Calculated properties

Cu2Pd7 in C2/m, no. 12; MACE-MPA-0 (machine-learned potential); heat of formation: -0.05 eV per atom
Cu2Ni2Sn3 in Amm2, no. 38; r2SCAN; heat of formation: 0.11 eV per atom
CaYLi2Sn2 in P-3m1; PET-OMat-S (machine-learned potential); heat of formation: -0.62 eV per atom
Mo4Nb5 in P-3m1, no. 164; PET-OMat-S (machine-learned potential); heat of formation: -0.09 eV per atom
Al2As5Ga5Sb2 in R3m, no. 160; MACE-MPA-0 (machine-learned potential); heat of formation: -0.29 eV per atom
CoF6Ge2 in P-1, no. 2; rev-vdW-DF2; heat of formation: -2.02 eV per atom
CoNi3Pt4 in I4/mmm; SevenNet-l3i5 (machine-learned potential); heat of formation: -0.11 eV per atom
Mg2O8V3 in C2/m, no. 12; GAM (remark: doubtful: it includes the strain energy of another functional's geometry); heat of formation: -2.00 eV per atom